Calculated properties

* ordered Mg0.5Zn0.5As2 (space group P222_1, orthorhombic): r2SCAN formation energy -0.29 eV/atom
* cadmium orthosilicate (Cd2SiO4) (space group R-3, rhombohedral), (3-1-21) slab: r²SCAN+rVV10 surface energy 1.20 J/m2
* Ba3Zr2Se2S5 (space group P42/mnm): HSE06 calculated least direct gap 1.40 eV, calculated band gap with spin-orbit coupling 1.40 eV
* CaY6Mn5O18 (space group P2_1, monoclinic): r²SCAN+U formation energy -3.09 eV/atom
* Ti3Al7 (space group P-4m2), (001) surface: r2SCAN surface energy 1.67 J/m2
* TlSe2 (space group I4/mcm, tetragonal): r2SCAN volume 28.1 Å³/atom
* Ga3O3(PO4) (space group R3m, rhombohedral): r2SCAN bulk modulus 174 GPa
* Pd3TeO6 (space group Ia-3, cubic): r2SCAN calculated band gap 0.00 eV
* Sr4TcO6 (space group R-3c, rhombohedral): r2SCAN shear modulus 57 GPa, Young's modulus 143 GPa
* TiCoSi (space group F-43m, cubic): r2SCAN largest atomic moment 0.37 μB, magnetisation 0.27 T, size of the spin polarisation at Fermi level 98 %, lead of parallel spins over the best other order 15 meV per magnetic atom
* Ni3Pd (space group Pmma, orthorhombic): r2SCAN density 10.00 g/cm³, energy above competing phases 40 meV/atom, cohesive energy 4.48 eV/atom, states at Fermi level 1.22 per eV per atom
* NdAsSe (space group P2_1/m, monoclinic): r²SCAN+rVV10 volume 24.1 Å³/atom